Formula  Case  Theory  Remark  Result
amorphous SiO<sub>2</sub> slab bearing 4.1 OH per square nanometer of surface  band of the antisymmetric Si-O stretch of O bonded to two Si (mixed with the Si-O stretch of OH bonded to Si; the lower in wavenumber of 2 such; one mode per cell) at the reacting site after the step O-H* + O-SiMe2(NMe2)* → (O)2SiMe2* + HNMe2 (earlier: SiMe2(NMe2)2 binds at O-H and loses NMe2 as HNMe2), 1.5 nm² supercell  r2SCAN+rVV10  one small patch, and a learned potential made the glass; the product may have lower forms  mean bond distance of the stretching bonds 1.648 angstrom; k<sub>∥</sub> (Cartesian, interatomic, along the bond) 21.9 eV/Å²; participation of the named motion in the band 60 %
β-Si<sub>3</sub>N<sub>4</sub>(0001) functionalized with NH<sub>2</sub> at 6.0/nm² and NH at 6.0/nm²  band of the N-H stretch of hydrogen-bonded NH2 bonded to two Si (the lower in wavenumber of 2 such; one mode per cell) at the reacting site after the step N-H* + MoCl5 → N-MoCl4* + HCl, 1.5 nm² supercell  rev-vdW-DF2  the product may have lower forms  mean bond distance of the stretching bonds 1.065 angstrom
silicon (100)-(2×1) surface with one OH group and one hydrogen atom per dimer and the groups lined up on one side of the row  band of the antisymmetric Hf-Cl stretch of Cl bonded to Hf (one mode per cell) at the reacting site after the step O-H* + HfCl4 → O-HfCl3* + HCl, 1.2 nm² supercell  GGA-PBEsol  the product may have lower forms  mean bond distance of the stretching bonds 2.338 angstrom
hydroxylated α-Al<sub>2</sub>O<sub>3</sub>(0001) (15.3 bridging OH/nm²)  band of the C-H stretch of CH bonded to two C (the higher in wavenumber of 2 such; one mode per cell) at the reacting site after the step O-H* + Hf(MeCp)2Me(OMe) → O-Hf(MeCp)2(OMe)* + CH4, 1.4 nm² supercell  rev-vdW-DF2  the product may have lower forms  mean bond distance of the stretching bonds 1.089 angstrom